Simulation summary

Q: What does r2SCAN with a full core hole give for an O atom (neighbours Ga at 1.82 Å (which has 4 O), Ga at 1.89 Å (4 O), In at 2.24 Å (6 O); 1.53 Å from the defect) at an O vacancy (charge +2; the missing O was bonded to 2 Ga and 1 Zn; nearest metals Ga at 1.9 Å, Ga at 2.0 Å, Zn at 2.7 Å, Zn at 2.8 Å and Zn at 3.2 Å) in melt-quenched amorphous InGaZnO4 (quench rate 3 K/ps) (remark: such values missed their lab check; a learned potential made the glass)?
A: The defect-induced shift of the same atom's O K-edge onset is 1.14 eV and the defect-induced shift of the same atom's O K-edge absorption centroid is 0.22 eV.